FeNi3 (I4/mmm) by DFT-r2SCAN -> electronic density of states near the Fermi level (within about 0.2 eV) 0.857 states/eV per atom, average band velocity magnitude at EF 2.799 10⁵ m/s, spin polarization P close to the Fermi level -68.04 %, largest single-site spin moment (m_max) 3.136 μB, element-resolved orbital moment for the most magnetic element 0.053 μB; vs observed: FeNi3 (Pm-3m): ordered moment = 3 μB (for Fe, ordered alloy, approximate value, neutron scattering)
RhPdAs (P-62m), uniaxial ε_[0001] = +2%, ε⊥ = 0 by DFT-PBEsol -> electronic density of states near the Fermi level (within about 0.2 eV) 0.287 states/eV per atom, E(ε) − E(0) 3.886 meV per atom, longitudinal stress in uniaxial tension (+) or compression (−) 4.449 GPa
Au (I4/mmm) by DFT-PBEsol -> electronic density of states near the Fermi level (within about 0.2 eV) 0.286 states/eV per atom, average band velocity magnitude at EF 13.65 10⁵ m/s
Y2Ru3Cu (R-3m), +2.4% isotropic strain within the (0001) plane by DFT-PBEsol -> electronic density of states near the Fermi level (within about 0.2 eV) 1.130 states/eV per atom, E(ε) − E(0) 17.96 meV per atom, mean biaxial stress (tension positive) 6.738 GPa
Mn3AsCl2Br (Pm), -0.5% isotropic strain within the (010) plane by DFT-PBEsol -> electronic density of states near the Fermi level (within about 0.2 eV) 0.661 states/eV per atom, spin polarization P close to the Fermi level -88.38 %, largest single-site spin moment (m_max) 4.301 μB
NiCu4S5 (I-4) by DFT-PBEsol -> electronic density of states near the Fermi level (within about 0.2 eV) 0.809 states/eV per atom
WZnSi2 (I-4m2), at the lattice parameters of WZnAl2 by DFT-HSE06 -> electronic density of states near the Fermi level (within about 0.2 eV) 0.438 states/eV per atom, average band velocity magnitude at EF 5.816 10⁵ m/s
Mg2ScWO6 (R3) by r2SCAN+rVV10 -> electronic density of states near the Fermi level (within about 0.2 eV) 0.692 states/eV per atom
Sr2PtCd3Ga4 (P-4m2), at the lattice parameters of Sr2PtZn3Ga4 by HISS -> electronic density of states near the Fermi level (within about 0.2 eV) 0.326 states/eV per atom
Zr3NbTi2Ge4 (Amm2) by DFT-r2SCAN -> electronic density of states near the Fermi level (within about 0.2 eV) 0.745 states/eV per atom
V6AlSn (Pm-3) by HISS (remark: doubtful: the cells may be in different spin or electronic states, so their differences needn't come from the stated change) -> electronic density of states near the Fermi level (within about 0.2 eV) 0.287 states/eV per atom
body-centered tetragonal indium by TM -> electronic density of states near the Fermi level (within about 0.2 eV) 0.406 states/eV per atom, average band velocity magnitude at EF 16.22 10⁵ m/s
AgCuCoSn (Pmmm) by DFT-HSE06 -> electronic density of states near the Fermi level (within about 0.2 eV) 0.351 states/eV per atom, average band velocity magnitude at EF 6.018 10⁵ m/s
WTaTe4 (Cmm2), on the lattice of WTiTe4 by rev-vdW-DF2 -> electronic density of states near the Fermi level (within about 0.2 eV) 0.580 states/eV per atom
Ba3BiAs4 (Immm), +0.75% [001] uniaxial strain by optB88-vdW -> electronic density of states near the Fermi level (within about 0.2 eV) 0.378 states/eV per atom, E(ε) − E(0) 0.252 meV per atom, longitudinal stress in uniaxial tension (+) or compression (−) 0.339 GPa
CoV (Pm-3m), -1% [110] uniaxial strain by PBEsol+SOC -> electronic density of states near the Fermi level (within about 0.2 eV) 1.093 states/eV per atom, largest single-site spin moment (m_max) 1.169 μB, magnitude of the largest atomic orbital magnetic moment 0.036 μB
BaSrZn2 (R3m) by DFT (LDA) -> electronic density of states near the Fermi level (within about 0.2 eV) 0.853 states/eV per atom, average band velocity magnitude at EF 2.719 10⁵ m/s
Mo3Cr2 (P4/mmm) by BLYP -> electronic density of states near the Fermi level (within about 0.2 eV) 0.606 states/eV per atom
molybdenum monoboride (I4_1/amd), +2% [001] uniaxial strain by HSEsol -> electronic density of states near the Fermi level (within about 0.2 eV) 0.261 states/eV per atom, E(ε) − E(0) 6.444 meV per atom, longitudinal stress in uniaxial tension (+) or compression (−) 10.24 GPa
Ba2RuHgN (P4/mmm) by r2SCAN+SOC -> electronic density of states near the Fermi level (within about 0.2 eV) 0.519 states/eV per atom
Ta3Nb2Ni (Cmmm), at the lattice parameters of Ta3V2Ni by vdW-DF -> electronic density of states near the Fermi level (within about 0.2 eV) 0.785 states/eV per atom
Cu5AgP (P4/mmm) by DFT-r2SCAN -> electronic density of states near the Fermi level (within about 0.2 eV) 0.303 states/eV per atom
NbAgCu4 (F-43m) by DFT-HSE06 -> electronic density of states near the Fermi level (within about 0.2 eV) 0.338 states/eV per atom, modulus of rigidity (Hill average) 68.58 GPa, VRH-averaged elastic modulus E 178.4 GPa, elastic modulus C11 226.1 GPa, elastic modulus C12 111.0 GPa, elastic modulus C44 77.10 GPa
BaAu3Ni2 (P6/mmm) by MS1 (remark: doubtful: the cells may be in different spin or electronic states, so their differences needn't come from the stated change) -> electronic density of states near the Fermi level (within about 0.2 eV) 0.550 states/eV per atom
alpha-NiS (P63/mmc), -0.75% biaxial strain in the (0001) plane by DFT-PBEsol -> electronic density of states near the Fermi level (within about 0.2 eV) 0.620 states/eV per atom, E(ε) − E(0) 1.191 meV per atom, mean biaxial stress (tension positive) -1.881 GPa
Ti2Mo2Ru (I4/mmm), -2.4% [100] uniaxial strain by DFT (LDA) -> electronic density of states near the Fermi level (within about 0.2 eV) 0.495 states/eV per atom
HfNb2WC4 (R3m) by DFT-HSE06 -> electronic density of states near the Fermi level (within about 0.2 eV) 0.250 states/eV per atom
TiTaV2C4 (C2/m) by OFR2 -> electronic density of states near the Fermi level (within about 0.2 eV) 0.457 states/eV per atom
TiPd2Cu4 (C2/m) by BEEF-vdW -> electronic density of states near the Fermi level (within about 0.2 eV) 0.438 states/eV per atom
In2BSbAs2 (Imm2) by r2SCAN+rVV10 -> electronic density of states near the Fermi level (within about 0.2 eV) 0.112 states/eV per atom
FeCo3Au3 (Cm), +3% [100] uniaxial strain by DFT-PBEsol -> electronic density of states near the Fermi level (within about 0.2 eV) 0.852 states/eV per atom, spin polarization P close to the Fermi level -61.46 %, largest single-site spin moment (m_max) 2.750 μB, E(ε) − E(0) 3.279 meV per atom, longitudinal stress in uniaxial tension (+) or compression (−) 2.737 GPa
Pd3In2Sn3 (R-3m), at 10 GPa by optB88-vdW -> electronic density of states near the Fermi level (within about 0.2 eV) 0.349 states/eV per atom